Simulation summary

Within DFT-r2SCAN, monoclinic LiMnF4 in #13 is found to have an E_f of -2.97 eV per atom.
cubic LuPaPt2 in #225 was studied in DFT-r2SCAN, where its E_f equals -0.99 eV per atom.
Within r2SCAN+rVV10, GaIr3Se5 in P21 (no spin) is found to have an E_f of -0.41 eV per atom.
Within DFT-r2SCAN, monoclinic Zn2Si2As3P in #5 is found to have an E_f of -0.31 eV per atom.